Simulation summary

crystal & space group & system & theory & closest He-Mo contact [angstrom] & closest He-N contact [angstrom] & d(He–V_N) with the vacancy at the nearest ideal N site [angstrom] \\
\hline
orthorhombic MoN & Pnma & one He atom captured by the N monovacancy, He coordinated by 4 Mo and 3 N & r2SCAN & 1.94 & 2.12 & 1.06 \\